Crystal & Space group & Theory & Result \\
\hline
rhombohedral Rb$_{2}$Pt(IO$_{3}$)$_{6}$ & R$\bar{3}$ & r²SCAN & computed energy gap 2.92 eV \\
(100) tetragonal YNi$_{4}$P$_{2}$ surface & P4$_{2}$/mnm & r²SCAN & r2SCAN molecular adsorption energy of NH$_{3}$ -1.16 eV \\